Simulation summary

| Formula | Space group | Case | Method | Remark | Result |
|---|---|---|---|---|---|
| TaPtZn2 | P4mm | (110) surface, 6.0 Å film | vdW-DF3-opt1 | - | density of states within about 0.2 eV of the Fermi level 0.488 states/eV per atom |
| HfTiAsP | P$\bar{3}$m1, trigonal | - | rev-vdW-DF2 | - | density of states within about 0.2 eV of the Fermi level 0.290 states/eV per atom |
| Sc$_2$Pt$_2$Ga | - | (100)-oriented film, ~8 Å thick, indexed on the ordered crystal's axes, outermost Ga replaced by Sn | HSE06 | - | density of states within about 0.2 eV of the Fermi level 0.425 states/eV per atom |
| LaPb | I41/amd | (001) surface, 22.1 Å film | HSE12 | - | density of states within about 0.2 eV of the Fermi level 0.386 states/eV per atom |
| Sc3RhPd2Ga3 | P-62m | (10-10) surface, 12.6 Å film | BEEF-vdW | - | density of states within about 0.2 eV of the Fermi level 0.667 states/eV per atom |
| Ba$_4$PoI$_4$ | C2/m, monoclinic | - | rev-vdW-DF2 | - | density of states within about 0.2 eV of the Fermi level 0.472 states/eV per atom |
| Ru3Co | P63/mmc | (0001) surface, 4.2 Å film | PBEsol+SOC | - | density of states within about 0.2 eV of the Fermi level 1.311 states/eV per atom; largest spin moment on one atom 0.782 μB; largest orbital moment on one atom, in size 0.046 μB |
| TaW2SnS8 | Cm | sheet, 1 layer | r²SCAN+D3(BJ) | - | density of states within about 0.2 eV of the Fermi level 0.337 states/eV per atom |
| W2RuNi2Si4 | P3m1 | (11-20) surface, 3.9 Å film | r²SCAN+rVV10 | doubtful: the average over energy may be far from the value at the Fermi level itself, and can even change the other way | density of states within about 0.2 eV of the Fermi level 0.640 states/eV per atom |
| GeSiCSn (010) | Pmm2, orthorhombic | 5.6 Å thick | PBEsol | - | density of states within about 0.2 eV of the Fermi level 0.443 states/eV per atom |
| MoFe$_4$ | I4/m, tetragonal | - | optPBE-vdW | - | density of states within about 0.2 eV of the Fermi level 0.736 states/eV per atom; spin polarisation near the Fermi level 5.71 %; largest spin moment on one atom 2.194 μB |
| B2 VRu | Pm-3m | - | BLYP | - | density of states within about 0.2 eV of the Fermi level 1.739 states/eV per atom; mean Fermi velocity 2.988 10⁵ m/s |
| AuSn$_2$ | C2/c, monoclinic | - | HSE06 | - | density of states within about 0.2 eV of the Fermi level 0.368 states/eV per atom |
| TaNbCrRu (110) | P4mm, tetragonal | 8.7 Å thick | HSE06 | doubtful: the cells may be in different spin or electronic states, so their differences needn't come from the stated change | density of states within about 0.2 eV of the Fermi level 0.547 states/eV per atom |
| CaY2Ru | P4/mmm | (110) surface, 12.0 Å film | HSE06 | doubtful | density of states within about 0.2 eV of the Fermi level 0.769 states/eV per atom |
| NiAl$_5$ (110) | P4/mmm, tetragonal | 3.9 Å thick | HISS | doubtful | density of states within about 0.2 eV of the Fermi level 0.312 states/eV per atom |
| TiS | P63/mmc | - | mBEEF | - | density of states within about 0.2 eV of the Fermi level 0.611 states/eV per atom; mean Fermi velocity 2.753 10⁵ m/s |
| Y$_2$RhAl$_4$Ge$_2$ (001) | I4/mmm, tetragonal | 9.8 Å thick | mTASK | - | density of states within about 0.2 eV of the Fermi level 0.520 states/eV per atom |
| Cu$_2$SiS$_3$ | - | (010)-oriented film, ~11 Å thick, indexed on the ordered crystal's axes, outermost S replaced by Te | r2SCAN | - | density of states within about 0.2 eV of the Fermi level 0.165 states/eV per atom |
| Cs$_2$RbNbOF$_5$ (100) | I4mm, tetragonal | 6.6 Å thick | HSE06 | doubtful: the average over energy may be far from the value at the Fermi level itself, and can even change the other way | density of states within about 0.2 eV of the Fermi level 0.722 states/eV per atom |
| FeRhSe2 | P-4m2 | sheet, 3 layers | LDA | - | density of states within about 0.2 eV of the Fermi level 0.443 states/eV per atom |
| Ba$_4$Sr$_4$Ca$_5$ (100) | I4/m, tetragonal | 22.2 Å thick | HSE06 | - | density of states within about 0.2 eV of the Fermi level 1.103 states/eV per atom |
| WRu$_5$ | - | (10$\bar{1}$0)-oriented film, ~8 Å slab cut parallel to {11-20} of the hexagonal parent structure, with Cu occupying the outermost Ru sites | HSE06 | - | density of states within about 0.2 eV of the Fermi level 0.669 states/eV per atom |
| Y$_3$AgZn$_2$ (110) | P4/mmm, tetragonal | 7.5 Å thick | r2SCAN | - | density of states within about 0.2 eV of the Fermi level 0.958 states/eV per atom |
| VCr$_2$ (001) | I4/mmm, tetragonal | 8.6 Å thick | PBEsol | - | density of states within about 0.2 eV of the Fermi level 0.689 states/eV per atom; spin polarisation near the Fermi level 13.63 %; largest spin moment on one atom 2.007 μB |
| Fr₂WBr₆ (111) | Fm3̄m | film thickness 18.5 Å | r²SCAN+rVV10 | - | density of states within about 0.2 eV of the Fermi level 1.385 states/eV per atom |
| Y3AlSe2 | Immm | (001) surface, 12.7 Å film | PBEsol | - | density of states within about 0.2 eV of the Fermi level 0.240 states/eV per atom |
| CrCo$_3$ (100) | I4/mmm, tetragonal | 3.5 Å thick | PBEsol | - | density of states within about 0.2 eV of the Fermi level 1.853 states/eV per atom; spin polarisation near the Fermi level 10.95 %; largest spin moment on one atom 3.150 μB |
| CoAgAl$_2$ | I$\bar{4}$m2, tetragonal | - | PBEsol | - | density of states within about 0.2 eV of the Fermi level 0.396 states/eV per atom; mean Fermi velocity 4.861 10⁵ m/s |
| Ta2Mo3S10 | Cm | sheet, 1 layer | rVV10 | - | density of states within about 0.2 eV of the Fermi level 0.370 states/eV per atom |
| Hf2RuSi2 | C2/m | (010) surface, 6.0 Å film | HISS | - | density of states within about 0.2 eV of the Fermi level 0.482 states/eV per atom |
| Ba$_6$Au$_2$Al | Fmmm, orthorhombic | - | LDA | - | density of states within about 0.2 eV of the Fermi level 0.928 states/eV per atom |